First-principles data

Formula & Space group & Functional & Remark & Result \\
\hline
K$_2$YO$_6$I & No. 225 & MACE-MPA-0 (machine-learned potential) & - & shear modulus (Hill average) 67.18 GPa; Young's modulus (Hill average) 167.5 GPa; elastic constant C11 226.8 GPa; elastic constant C12 51.69 GPa; elastic constant C44 56.23 GPa; Poisson's ratio (Hill average) 0.246 \\
CaLa3Pt2 & Pmc21 & PET-OMat-S (machine-learned potential) & - & shear modulus (Hill average) 12.36 GPa; Young's modulus (Hill average) 34.15 GPa; Poisson's ratio (Hill average) 0.381; longitudinal speed of sound in a polycrystal 2.813 km/s; transverse speed of sound in a polycrystal 1.232 km/s; elastic Debye temperature 135.1 K \\
GdY$_2$Zn$_6$Al$_6$ & No. 69 & MACE-MPA-0 (machine-learned potential) & - & shear modulus (Hill average) 50.90 GPa; Young's modulus (Hill average) 127.2 GPa; highest zone-centre vibration of the computed cell 280.2 cm⁻¹; energy of mixing from YZn2Al2 and GdZn2Al2 in the I4/mmm structure 0.172 meV/atom; Poisson's ratio (Hill average) 0.250; longitudinal speed of sound in a polycrystal 5.386 km/s \\
Sr$_2$SnS$_3$ & No. 15 & GGA-PBEsol & - & shear modulus (Hill average) 27.98 GPa; Young's modulus (Hill average) 70.76 GPa; Poisson's ratio (Hill average) 0.265; longitudinal speed of sound in a polycrystal 4.593 km/s; transverse speed of sound in a polycrystal 2.598 km/s \\
Fe$_3$Pt$_2$Ni$_5$ & No. 123 & SevenNet-0 (machine-learned potential) & - & shear modulus (Hill average) 58.00 GPa; Young's modulus (Hill average) 160.5 GPa; elastic constant C11 360.6 GPa; elastic constant C12 128.2 GPa; elastic constant C13 201.0 GPa; elastic constant C33 292.2 GPa \\
Ba$_2$SrGe$_6$ & No. 71 & PET-OMat-S (machine-learned potential) & - & shear modulus (Hill average) 17.01 GPa; Young's modulus (Hill average) 43.24 GPa; Poisson's ratio (Hill average) 0.271; longitudinal speed of sound in a polycrystal 3.381 km/s; transverse speed of sound in a polycrystal 1.896 km/s; elastic Debye temperature 199.7 K \\
InAlS$_3$ & No. 36 & rVV10 & - & shear modulus (Hill average) 16.55 GPa; Young's modulus (Hill average) 43.57 GPa; Poisson's ratio (Hill average) 0.317 \\
MgCd$_2$CuO$_4$ & No. 65 & SevenNet-0 (machine-learned potential) & - & shear modulus (Hill average) 45.10 GPa; Young's modulus (Hill average) 121.7 GPa; highest zone-centre vibration of the computed cell 495.0 cm⁻¹; Poisson's ratio (Hill average) 0.349; longitudinal speed of sound in a polycrystal 5.523 km/s; transverse speed of sound in a polycrystal 2.658 km/s \\
Zn$_2$GaNO$_2$ & No. 36 & SevenNet-l3i5 (machine-learned potential) & - & shear modulus (Hill average) 54.71 GPa; Young's modulus (Hill average) 145.1 GPa; Poisson's ratio (Hill average) 0.326; longitudinal speed of sound in a polycrystal 6.166 km/s; transverse speed of sound in a polycrystal 3.134 km/s; elastic Debye temperature 453.7 K \\
Cd2ZnS2Te & P3m1 & GGA-PBEsol & - & shear modulus (Hill average) 19.58 GPa; Young's modulus (Hill average) 52.70 GPa; elastic constant C11 85.90 GPa; elastic constant C12 46.43 GPa \\
Zr$_2$FePd & No. 123 & PET-OMat-S (machine-learned potential) & doubtful: it relaxed to a cell whose proportions differ from the given one's by over 8% & shear modulus (Hill average) 25.28 GPa; Young's modulus (Hill average) 71.10 GPa; elastic constant C11 155.4 GPa; elastic constant C12 88.77 GPa; elastic constant C13 128.9 GPa; elastic constant C33 183.1 GPa \\
Fe$_3$Pt$_2$Pd & No. 123 & EAM (force field) & - & shear modulus (Hill average) 57.53 GPa; Young's modulus (Hill average) 157.3 GPa; elastic constant C11 301.6 GPa; elastic constant C12 125.8 GPa; elastic constant C13 178.6 GPa; elastic constant C33 215.8 GPa \\
Cs2RbTcO4 & I-42m & SG4 & - & shear modulus (Hill average) 8.76 GPa; Young's modulus (Hill average) 23.46 GPa; elastic constant C11 53.01 GPa; elastic constant C12 19.61 GPa; elastic constant C13 21.12 GPa; elastic constant C33 20.98 GPa \\
AgAlSiSe$_4$ & No. 82 & MACE-MPA-0 (machine-learned potential) & - & shear modulus (Hill average) 16.04 GPa; Young's modulus (Hill average) 41.42 GPa; elastic constant C11 48.20 GPa; elastic constant C12 20.29 GPa; elastic constant C13 28.92 GPa; elastic constant C33 44.89 GPa \\
Fe$_3$CoNi$_{12}$ & No. 38 & EAM (force field) & - & shear modulus (Hill average) 72.85 GPa; Young's modulus (Hill average) 190.6 GPa; highest zone-centre vibration of the computed cell 314.5 cm⁻¹; energy of mixing from CoNi3 and FeNi3 in the I4/mmm structure -1.595 meV/atom; Poisson's ratio (Hill average) 0.308; longitudinal speed of sound in a polycrystal 5.480 km/s \\
Ta$_3$VIr$_2$Co$_4$ & No. 38 & PET-OMat-S (machine-learned potential) & - & shear modulus (Hill average) 92.35 GPa; Young's modulus (Hill average) 245.5 GPa; highest zone-centre vibration of the computed cell 328.4 cm⁻¹; energy of mixing from Ta2IrCo2 and V2IrCo2 in the P4/mbm structure 11.91 meV/atom; Poisson's ratio (Hill average) 0.329; longitudinal speed of sound in a polycrystal 4.967 km/s \\